Computed values

Task: estimate the DFT-PBEsol result for Cu3In5La4 in No. 187.
Answer: bulk modulus K 61 GPa